Compound & Space group & System & Functional & Remark & Result \\
\hline
Cu3Pt2Co3 & P4mm & - & r2SCAN & - & density of states within about 0.4 eV of the Fermi level 0.644 states/eV per atom; spin polarisation near the Fermi level -60.16 %; largest spin moment on one atom 2.053 μB \\
AlSc3In2N6 & Cm & - & PBEsol & doubtful & hole mass (harmonic mean over directions) 0.792 m_e \\
MgRuN2 & R3m & neutral H interstitial, 28-atom cell & r2SCAN & - & density of states within about 0.4 eV of the Fermi level 0.412 states/eV per atom \\
ZrN & Immm & - & vdW-DF2 & - & density of states within about 0.4 eV of the Fermi level 0.331 states/eV per atom \\